CsS3Ta (P6_3mc) | r2SCAN+rVV10 shifted to the HSE06 gap | calculated onset–gap separation (E_onset − E_gap): 0.60 eV | photon energy at which the direct absorption coefficient reaches 10 μm⁻¹: 2.50 eV | optical absorption coefficient for vertical transitions at a wavelength of 589 nm: 6.7 per μm | theoretical maximum power conversion efficiency of a 0.5 μm thick solar cell from direct absorption: 16.8 %
Rb3KCe2Se6 (C2/m) | r2SCAN+rVV10 shifted to the HSE06 gap | calculated onset–gap separation (E_onset − E_gap): 0.35 eV | photon energy at which the direct absorption coefficient reaches 10 μm⁻¹: 2.32 eV | optical absorption coefficient for vertical transitions at a wavelength of 589 nm: 4.3 per μm | theoretical maximum power conversion efficiency of a 0.5 μm thick solar cell from direct absorption: 19.8 %
AgCuSe (Cm) | r2SCAN shifted to the HSE06 gap | calculated onset–gap separation (E_onset − E_gap): 0.08 eV | photon energy at which the direct absorption coefficient reaches 10 μm⁻¹: 2.05 eV | optical absorption coefficient for vertical transitions at a wavelength of 589 nm: 14 per μm | theoretical maximum power conversion efficiency of a 0.5 μm thick solar cell from direct absorption: 26.6 %
Ca2Na4P4Sn (Cc) | r2SCAN+rVV10 shifted to the HSE06 gap | calculated onset–gap separation (E_onset − E_gap): 0.30 eV | photon energy at which the direct absorption coefficient reaches 10 μm⁻¹: 2.90 eV | optical absorption coefficient for vertical transitions at a wavelength of 589 nm: 2.4 per μm | theoretical maximum power conversion efficiency of a 0.5 μm thick solar cell from direct absorption: 23.5 %
K2NiF4-type Ba2O4Pb | r2SCAN shifted to the HSE06 gap | calculated onset–gap separation (E_onset − E_gap): 0.70 eV | photon energy at which the direct absorption coefficient reaches 10 μm⁻¹: 3.49 eV | optical absorption coefficient for vertical transitions at a wavelength of 589 nm: 0.00 per μm | theoretical maximum power conversion efficiency of a 0.5 μm thick solar cell from direct absorption: 2.4 %
AgCl4Tc (P-1) | r2SCAN+rVV10 shifted to the HSE06 gap | calculated onset–gap separation (E_onset − E_gap): 0.03 eV | photon energy at which the direct absorption coefficient reaches 10 μm⁻¹: 2.71 eV | optical absorption coefficient for vertical transitions at a wavelength of 589 nm: 0.00 per μm | theoretical maximum power conversion efficiency of a 0.5 μm thick solar cell from direct absorption: 10.1 %
AmK6O6 (R-3) | r2SCAN shifted to the HSE06 gap | calculated onset–gap separation (E_onset − E_gap): 0.06 eV | photon energy at which the direct absorption coefficient reaches 10 μm⁻¹: 3.08 eV | optical absorption coefficient for vertical transitions at a wavelength of 589 nm: 0.00 per μm | theoretical maximum power conversion efficiency of a 0.5 μm thick solar cell from direct absorption: 6.6 %
Y2SnSe4 (C2/m) | r2SCAN+rVV10 shifted to the HSE06 gap | calculated onset–gap separation (E_onset − E_gap): 0.64 eV | photon energy at which the direct absorption coefficient reaches 10 μm⁻¹: 2.39 eV | optical absorption coefficient for vertical transitions at a wavelength of 589 nm: 4.2 per μm | theoretical maximum power conversion efficiency of a 0.5 μm thick solar cell from direct absorption: 14.9 %
FeO7P2 (Cc) | r2SCAN+U shifted to the HSE06 gap | calculated onset–gap separation (E_onset − E_gap): 0.04 eV | photon energy at which the direct absorption coefficient reaches 10 μm⁻¹: 2.26 eV | optical absorption coefficient for vertical transitions at a wavelength of 589 nm: 0.00 per μm | theoretical maximum power conversion efficiency of a 0.5 μm thick solar cell from direct absorption: 18.2 %
Rb2YBiS4 (P2/m) | r2SCAN shifted to the HSE06 gap + SOC | calculated onset–gap separation (E_onset − E_gap): 0.21 eV | photon energy at which the direct absorption coefficient reaches 10 μm⁻¹: 2.84 eV | optical absorption coefficient for vertical transitions at a wavelength of 589 nm: 0.00 per μm | theoretical maximum power conversion efficiency of a 0.5 μm thick solar cell from direct absorption: 12.3 %
KNaWBr6 (P-31c) | r2SCAN+U+rVV10 shifted to the HSE06 gap | calculated onset–gap separation (E_onset − E_gap): 0.26 eV | photon energy at which the direct absorption coefficient reaches 10 μm⁻¹: 3.43 eV | optical absorption coefficient for vertical transitions at a wavelength of 589 nm: 3.4 per μm | theoretical maximum power conversion efficiency of a 0.5 μm thick solar cell from direct absorption: 21.9 %
LiInSnSe4 (I-4) | r2SCAN+rVV10 shifted to the HSE06 gap | calculated onset–gap separation (E_onset − E_gap): 0.07 eV | photon energy at which the direct absorption coefficient reaches 10 μm⁻¹: 2.93 eV | optical absorption coefficient for vertical transitions at a wavelength of 589 nm: 0.00 per μm | theoretical maximum power conversion efficiency of a 0.5 μm thick solar cell from direct absorption: 14.9 %
CuLuS3Sr (Cmcm) | r2SCAN shifted to the HSE06 gap | calculated onset–gap separation (E_onset − E_gap): 0.76 eV | photon energy at which the direct absorption coefficient reaches 10 μm⁻¹: 4.15 eV | optical absorption coefficient for vertical transitions at a wavelength of 589 nm: 0.00 per μm | theoretical maximum power conversion efficiency of a 0.5 μm thick solar cell from direct absorption: 4.3 %
BaCsSb (P4/nmm) | r2SCAN+rVV10 shifted to the HSE06 gap | calculated onset–gap separation (E_onset − E_gap): 0.25 eV | photon energy at which the direct absorption coefficient reaches 10 μm⁻¹: 2.30 eV | optical absorption coefficient for vertical transitions at a wavelength of 589 nm: 7.4 per μm | theoretical maximum power conversion efficiency of a 0.5 μm thick solar cell from direct absorption: 20.9 %
Mg5N5Np (C2/m) | r2SCAN shifted to the HSE06 gap | calculated onset–gap separation (E_onset − E_gap): 0.19 eV | photon energy at which the direct absorption coefficient reaches 10 μm⁻¹: 1.71 eV | optical absorption coefficient for vertical transitions at a wavelength of 589 nm: 16 per μm | theoretical maximum power conversion efficiency of a 0.5 μm thick solar cell from direct absorption: 27.7 %
Fe8MnO16Zn3 (P-4m2) | r2SCAN+U shifted to the HSE06 gap | calculated onset–gap separation (E_onset − E_gap): 0.32 eV | photon energy at which the direct absorption coefficient reaches 10 μm⁻¹: 3.09 eV | optical absorption coefficient for vertical transitions at a wavelength of 589 nm: 0.00 per μm | theoretical maximum power conversion efficiency of a 0.5 μm thick solar cell from direct absorption: 9.5 %
Ca3PbTe4 (Pmmm) | r2SCAN shifted to the HSE06 gap + SOC | calculated onset–gap separation (E_onset − E_gap): 0.02 eV | photon energy at which the direct absorption coefficient reaches 10 μm⁻¹: 1.80 eV | theoretical maximum power conversion efficiency of a 0.5 μm thick solar cell from direct absorption: 28.3 %
BaMnPr2S5 (I4/mcm) | r2SCAN shifted to the HSE06 gap (remark: 4f levels left out) | calculated onset–gap separation (E_onset − E_gap): 0.32 eV | photon energy at which the direct absorption coefficient reaches 10 μm⁻¹: 3.20 eV | optical absorption coefficient for vertical transitions at a wavelength of 589 nm: 0.00 per μm | theoretical maximum power conversion efficiency of a 0.5 μm thick solar cell from direct absorption: 14.0 %
C12H14BiBr5N2 (P2_1) | r2SCAN+rVV10 shifted to the HSE06 gap | calculated onset–gap separation (E_onset − E_gap): 0.25 eV | photon energy at which the direct absorption coefficient reaches 10 μm⁻¹: 2.58 eV | optical absorption coefficient for vertical transitions at a wavelength of 589 nm: 0.00 per μm | theoretical maximum power conversion efficiency of a 0.5 μm thick solar cell from direct absorption: 12.2 %
HgI6NpV (P312) | r2SCAN+U+rVV10 shifted to the HSE06 gap | calculated onset–gap separation (E_onset − E_gap): 0.28 eV | photon energy at which the direct absorption coefficient reaches 10 μm⁻¹: 1.43 eV | optical absorption coefficient for vertical transitions at a wavelength of 589 nm: 1.5 per μm | theoretical maximum power conversion efficiency of a 0.5 μm thick solar cell from direct absorption: 23.2 %
Ba2Ca2P2S (I4/mmm) | r2SCAN+rVV10 shifted to the HSE06 gap | calculated onset–gap separation (E_onset − E_gap): 0.08 eV | photon energy at which the direct absorption coefficient reaches 10 μm⁻¹: 2.27 eV | optical absorption coefficient for vertical transitions at a wavelength of 589 nm: 6.0 per μm | theoretical maximum power conversion efficiency of a 0.5 μm thick solar cell from direct absorption: 29.8 %
Cs4ZnSb2 (R-3m) | r2SCAN+rVV10 shifted to the HSE06 gap | calculated onset–gap separation (E_onset − E_gap): 0.54 eV | photon energy at which the direct absorption coefficient reaches 10 μm⁻¹: 2.37 eV | optical absorption coefficient for vertical transitions at a wavelength of 589 nm: 1.3 per μm | theoretical maximum power conversion efficiency of a 0.5 μm thick solar cell from direct absorption: 14.9 %
Ag2SeTe3Y2 (Cm) | r2SCAN+rVV10 shifted to the HSE06 gap | calculated onset–gap separation (E_onset − E_gap): 0.59 eV | photon energy at which the direct absorption coefficient reaches 10 μm⁻¹: 2.50 eV | optical absorption coefficient for vertical transitions at a wavelength of 589 nm: 2.5 per μm | theoretical maximum power conversion efficiency of a 0.5 μm thick solar cell from direct absorption: 17.6 %
Ag3Cl4Cs (Cmmm) | r2SCAN+rVV10 shifted to the HSE06 gap | calculated onset–gap separation (E_onset − E_gap): 1.11 eV | photon energy at which the direct absorption coefficient reaches 10 μm⁻¹: 4.81 eV | optical absorption coefficient for vertical transitions at a wavelength of 589 nm: 0.00 per μm | theoretical maximum power conversion efficiency of a 0.5 μm thick solar cell from direct absorption: 1.4 %
RbSb3Se5 (Pnma) | r2SCAN+rVV10 shifted to the HSE06 gap | calculated onset–gap separation (E_onset − E_gap): 0.05 eV | photon energy at which the direct absorption coefficient reaches 10 μm⁻¹: 1.77 eV | optical absorption coefficient for vertical transitions at a wavelength of 589 nm: 25 per μm | theoretical maximum power conversion efficiency of a 0.5 μm thick solar cell from direct absorption: 29.6 %
GeIrS (P2_1/c) | r2SCAN shifted to the HSE06 gap | calculated onset–gap separation (E_onset − E_gap): 0.30 eV | photon energy at which the direct absorption coefficient reaches 10 μm⁻¹: 2.17 eV | optical absorption coefficient for vertical transitions at a wavelength of 589 nm: 8.4 per μm | theoretical maximum power conversion efficiency of a 0.5 μm thick solar cell from direct absorption: 21.5 %
NaO5UV (C2/c) | r2SCAN+U shifted to the HSE06 gap | calculated onset–gap separation (E_onset − E_gap): 0.19 eV | photon energy at which the direct absorption coefficient reaches 10 μm⁻¹: 2.32 eV | optical absorption coefficient for vertical transitions at a wavelength of 589 nm: 0.00 per μm | theoretical maximum power conversion efficiency of a 0.5 μm thick solar cell from direct absorption: 15.6 %
AlCu2InS2Se2 (C2) | r2SCAN shifted to the HSE06 gap | calculated onset–gap separation (E_onset − E_gap): 0.04 eV | photon energy at which the direct absorption coefficient reaches 10 μm⁻¹: 2.83 eV | optical absorption coefficient for vertical transitions at a wavelength of 589 nm: 4.2 per μm | theoretical maximum power conversion efficiency of a 0.5 μm thick solar cell from direct absorption: 26.6 %
CuSe2Y (C2/m) | r2SCAN shifted to the HSE06 gap | calculated onset–gap separation (E_onset − E_gap): 0.55 eV | photon energy at which the direct absorption coefficient reaches 10 μm⁻¹: 2.63 eV | optical absorption coefficient for vertical transitions at a wavelength of 589 nm: 0.059 per μm | theoretical maximum power conversion efficiency of a 0.5 μm thick solar cell from direct absorption: 12.7 %
SrCaZnSbP (Cmc21) | r2SCAN+rVV10 shifted to the HSE06 gap | calculated onset–gap separation (E_onset − E_gap): 1.27 eV | photon energy at which the direct absorption coefficient reaches 10 μm⁻¹: 2.33 eV | optical absorption coefficient for vertical transitions at a wavelength of 589 nm: 5.5 per μm | theoretical maximum power conversion efficiency of a 0.5 μm thick solar cell from direct absorption: 6.4 %
AmBr3Tl (Cmcm) | r2SCAN+rVV10 shifted to the HSE06 gap | calculated onset–gap separation (E_onset − E_gap): 0.08 eV | photon energy at which the direct absorption coefficient reaches 10 μm⁻¹: 2.35 eV | optical absorption coefficient for vertical transitions at a wavelength of 589 nm: 3.0 per μm | theoretical maximum power conversion efficiency of a 0.5 μm thick solar cell from direct absorption: 25.9 %
hexagonal Li3Sb | r2SCAN shifted to the HSE06 gap | calculated onset–gap separation (E_onset − E_gap): 1.48 eV | photon energy at which the direct absorption coefficient reaches 10 μm⁻¹: 2.71 eV | optical absorption coefficient for vertical transitions at a wavelength of 589 nm: 0.00 per μm | theoretical maximum power conversion efficiency of a 0.5 μm thick solar cell from direct absorption: 3.9 %